{"compound": "Zr2WNi", "space_group": "P4/mmm", "method": "r2SCAN", "D_calc [g/cc]": 10.03, "⟨d_NN⟩ [angstrom]": 2.832, "a [angstrom]": 3.300, "lattice parameter c [angstrom]": 6.460, "mean distance d_avg of the 14 nearest atoms from the Zr site [angstrom]": 3.026}
{"compound": "La2SbTe", "space_group": "R-3m, No. 166", "method": "SG4", "frequency of the lowest Γ-point optical mode (negative values denote imaginary frequencies) [cm⁻¹]": 100.9}
{"compound": "TlInCl3", "space_group": "R3", "system": "+0.75% biaxial strain in the (0001) plane", "method": "WC", "calculated minimum direct band gap [eV]": 2.203}
{"compound": "CuF", "space_group": "I4/mmm, No. 139", "method": "HSE06", "remark": "doubtful", "calculated energy band gap [eV]": 0.4}
{"compound": "MgZnO2", "space_group": "C2/m, No. 12", "system": "-1% uniaxial strain along [010]", "method": "MACE-MPA-0+D3(BJ) (machine-learned potential)", "V/N [Å3/atom]": 10}
{"compound": "SnSi4C5", "space_group": "Imm2, No. 44", "method": "r2SCAN", "calculated minimum direct band gap [eV]": 1.330}
{"compound": "Rb2Mg2H4ClF", "space_group": "I4/mmm, No. 139", "method": "LDA", "E_form [eV per atom]": -1.0}
{"compound": "Na3H2At", "space_group": "I4/mmm, No. 139", "system": "+2% biaxial strain in the (001) plane", "method": "PBEsol", "frequency of the lowest Γ-point optical mode (negative values denote imaginary frequencies) [cm⁻¹]": 61.62, "average high-frequency dielectric constant": 3.821, "orientationally averaged refractive index in the long-wavelength limit": 1.955, "signed birefringence (n_ε − n_ω)": 0.017}
{"compound": "Y2AsTe", "space_group": "R-3m, No. 166", "method": "PBEsol", "frequency of the lowest Γ-point optical mode (negative values denote imaginary frequencies) [cm⁻¹]": 123.9, "ρ_ab (phonon-limited, 300 K) [uOhm cm]": 18.61, "ρ_ph(300 K) along c [uOhm cm]": 34.60, "e-ph coupling constant": 0.279, "electron mean free path λ (300 K) [nm]": 9.169}
{"compound": "wurtzite-derived Mg2PN3", "system": "+2% biaxial strain in the (100) plane", "method": "HSE06", "calculated minimum direct band gap [eV]": 5.770}
{"compound": "La2RuPd", "space_group": "P4/mmm, No. 123", "method": "PBEsol", "remark": "without LO-TO splitting", "maximum zone-center phonon frequency (no LO-TO splitting) [cm⁻¹]": 149}
{"compound": "Cr4Al", "space_group": "C2/m, No. 12", "method": "PBEsol", "remark": "doubtful: it relaxed to a cell whose proportions differ from the given one's by over 8%", "average DOS within approximately ±0.4 eV of the Fermi level [states/eV per atom]": 0.662}
{"compound": "AgInSb", "space_group": "P4/nmm", "method": "PBEsol", "V/N [Å3/atom]": 25}
{"compound": "Na2LiGaI4", "space_group": "I4/mmm", "method": "HSE06", "calculated minimum direct band gap [eV]": 2.666}
{"compound": "Ti2TaW5", "space_group": "C2/m, No. 12", "method": "r2SCAN", "frequency of the lowest Γ-point optical mode (negative values denote imaginary frequencies) [cm⁻¹]": 132.3}
{"compound": "MgTiN2", "space_group": "R-3m, No. 166", "system": "at 1.5 GPa", "method": "revTPSS", "V/N [Å3/atom]": 10}
{"compound": "Sb3GaSe2S2Te2", "space_group": "Cm, No. 8", "method": "r2SCAN+D3(BJ)", "V/N [Å3/atom]": 28}
{"compound": "LiBO2", "space_group": "I-42d", "method": "r2SCAN", "Tr(κ_L)/3 at room temperature [W/mK]": 31.85, "phonon thermal conductivity perpendicular to the c-axis at room temperature [W/mK]": 31.18, "lattice thermal conductivity in the c direction at room temperature [W/mK]": 33.18, "κ_l,avg (300 K, no isotope scattering) [W/mK]": 32.82}
{"compound": "Al2CO", "space_group": "I-42d, No. 122", "system": "-1% uniaxial strain along [100]", "method": "r2SCAN", "remark": "without LO-TO splitting", "maximum zone-center phonon frequency (no LO-TO splitting) [cm⁻¹]": 833}
{"compound": "Sc2TiGa", "space_group": "P4/mmm, No. 123", "system": "on the lattice of Sc2HfGa", "method": "r2SCAN", "(ρλ)_ab [10⁻¹⁶ Ω m²]": 10.12, "c-axis resistivity scaling figure of merit (ρ_0λ) [10⁻¹⁶ Ω m²]": 25.86}
{"compound": "SrV2O6", "space_group": "C2/m, No. 12", "system": "+1.6% biaxial strain in the (010) plane", "method": "HSE06", "calculated minimum direct band gap [eV]": 4.301}
{"compound": "Ti3AuAl2", "space_group": "P4/mmm, No. 123", "system": "on the lattice of Ti3CuAl2", "method": "PBEsol", "ρ_ab (phonon-limited, 300 K) [uOhm cm]": 19.22, "ρ_ph(300 K) along c [uOhm cm]": 40.02, "e-ph coupling constant": 0.394, "electron mean free path λ (300 K) [nm]": 4.851}
{"compound": "Cd2Cu5O7", "space_group": "R3m", "method": "PBEsol", "V/N [Å3/atom]": 12}
{"compound": "ZnGeN2", "space_group": "I-42d, No. 122", "system": "+1% biaxial strain in the (001) plane, other dimensions held", "method": "PET-OMat-S+D3(BJ) (machine-learned potential)", "strain energy E_s [meV/atom]": 2.582, "mean in-plane stress σ_∥ (positive = tensile) [GPa]": 3.515}
{"compound": "MgRh5", "space_group": "R32, No. 155", "system": "+1.2% biaxial strain in the (0001) plane", "method": "PET-OMat-S (machine-learned potential)", "frequency of the lowest Γ-point optical mode (negative values denote imaginary frequencies) [cm⁻¹]": 82.77}
{"compound": "TaNO", "space_group": "I41md", "system": "+1.5% biaxial strain in the (001) plane, other dimensions held", "method": "B3LYP", "calculated energy band gap [eV]": 2.5, "experiment": "unstrained TaNO (P21/c): band gap = 2.5 eV (approximate value)"}
{"compound": "AlGaN2", "space_group": "R3m", "system": "-1.6% biaxial strain in the (0001) plane", "method": "r2SCAN", "V/N [Å3/atom]": 11}
{"compound": "W2Mo", "space_group": "P4/mmm, No. 123", "method": "mBEEF", "calculated energy band gap [eV]": 0.0}
{"compound": "RbHgScF6", "space_group": "P312, No. 149", "system": "+1.2% uniaxial strain along [11-20]", "method": "PBEsol", "V/N [Å3/atom]": 19}
{"compound": "TiV2Au", "space_group": "F-43m, No. 216", "method": "vdW-DF-C09", "V/N [Å3/atom]": 15}
{"compound": "RbCrF6", "space_group": "R-3, No. 148", "method": "PBEsol+DMFT", "largest long-lived d-shell local moment in the paramagnetic state [μB]": 0.999, "largest instantaneous d-electron local moment [μB]": 1.664}
{"compound": "Ca2PdIn", "space_group": "P4/mmm, No. 123", "method": "LDA", "average DOS within approximately ±0.2 eV of the Fermi level [states/eV per atom]": 0.498}